Simulation summary

Within r²SCAN+rVV10, Si_1 on clean MgO(100) (remark: not checked against measurements) is found to have an E_ads (vs. isolated atom, negative = bound) of -2.247 eV. An ordered monolayer of the phosphonic acid C4H11O3P (R-PO(OH)2 → RPO3H* + H*, R = butyl, H* on a surface anion) on uncoated AlN(10-10) substrate (3.24 molecules per square nanometre, with 1 in the computational cell) was studied in BEEF-vdW on rev-vdW-DF2 geometries (remark: this kind of calculation missed its lab check; such changes were mostly too negative; protons moved, so the layer isn't quite the equation's product), where its vacuum level shift ΔE_vac on coating, excluding band bending equals 0.88 eV.